Computed values

compound; symmetry; system; theory; remark; structural energy difference relative to the Imm2 form [meV/atom]
SiGe; P6₃/mmc; -; DFT-PBE; doubtful: it includes the strain energy of another functional's geometry; 329.4
4H-silicon carbide; -; initial space group P63mc, form 2; DFT-PBE; doubtful: it includes the strain energy of another functional's geometry; -677.3